{"formula": "Ta5S8", "case": "Nb substituting for Ta (site 1 of 3) in a sheet, 1 in 10", "xc": "r²SCAN", "calculated E_gap (HOMO-LUMO) [eV]": 0.000}
{"formula": "silver thioarsenate", "sg": "Pmn2₁, #31", "xc": "HISS", "calculated E_gap (HOMO-LUMO) [eV]": 2.309}
{"formula": "Ge₁₁Si", "sg": "C2, #5", "case": "neutral silicon-site vacancy, calculated in a cell of 48 atoms", "xc": "HSE", "calculated E_gap (HOMO-LUMO) [eV]": 0.000}
{"formula": "In₇P₂As₂Sb₃", "sg": "P1, #1", "xc": "LDA", "calculated E_gap (HOMO-LUMO) [eV]": 0.000}
{"formula": "melilite-type Sr₂CuSi₂O₇", "xc": "HSE", "calculated E_gap (HOMO-LUMO) [eV]": 3.704, "maximum local spin moment [μ_B]": 0.789}
{"formula": "Cs₆Cd₆SCl₁₁Br₆", "sg": "C2/m, #12", "xc": "optB86b-vdW", "calculated E_gap (HOMO-LUMO) [eV]": 0.321}
{"formula": "Hg2SeTe", "sg": "P3m1", "case": "Br substituting for Te (site 1 of 3), 1 in 9", "xc": "HSE", "calculated E_gap (HOMO-LUMO) [eV]": 0.000}
{"formula": "calcium copper arsenide CaCuAs", "sg": "P31m, #157", "case": "nickel replacing copper, on 1 of 9 sublattice sites", "xc": "HSE", "calculated E_gap (HOMO-LUMO) [eV]": 0.169, "total spin moment per cell [μ_B]": 1, "maximum local spin moment [μ_B]": 0.934}
{"formula": "In₂Al₂NP₃", "sg": "P3m1, #156", "xc": "GGA-PBEsol", "calculated E_gap (HOMO-LUMO) [eV]": 0.000}
{"formula": "1T-TiS2", "sg": "P-3m1", "case": "Ru substituting for Ti, 1 in 9", "xc": "HSE", "remark": "doubtful: the moment doesn't fit the electron count, so bands are partly filled on this k-mesh", "calculated E_gap (HOMO-LUMO) [eV]": 0.000, "total spin moment per cell [μ_B]": 1.5, "maximum local spin moment [μ_B]": 1.059}
{"formula": "cadmium mercury sulfide CdHg₂S₃", "sg": "Cc, #9", "case": "bromine replacing sulfur (site 3 of 3), on 1 of 18 sublattice sites", "xc": "SCAN+rVV10", "calculated E_gap (HOMO-LUMO) [eV]": 0.000}
{"formula": "Sn3PtS5Se3", "sg": "Pm", "case": "N substituting for S (site 1 of 5), 1 in 10", "xc": "optB88-vdW", "calculated E_gap (HOMO-LUMO) [eV]": 0.000}
{"formula": "Zn₃Se₂Te", "sg": "P3m1, #156", "case": "neutral interstitial hydrogen atom, calculated in a cell of 48 atoms", "xc": "r²SCAN", "calculated E_gap (HOMO-LUMO) [eV]": 0.000, "calculated width of the largest electronic gap close to E_F [eV]": 0.214}
{"formula": "InGa4BP6", "sg": "P1", "case": "Pb substituting for Ga (site 1 of 4), 1 in 8", "xc": "GGA-PBEsol", "calculated E_gap (HOMO-LUMO) [eV]": 0.000}
{"formula": "sulphotsumoite (Bi₃Te₂S)", "case": "phosphorus replacing tellurium (3-fold site), on 1 of 16 sublattice sites", "xc": "HSE06+D3(BJ)", "calculated E_gap (HOMO-LUMO) [eV]": 0.000}
{"formula": "Si₂GeSn", "sg": "Ama2, #40", "case": "neutral silicon-site vacancy (next to 1 Ge and 3 Si), calculated in a cell of 32 atoms", "xc": "rev-vdW-DF2", "calculated E_gap (HOMO-LUMO) [eV]": 0.000}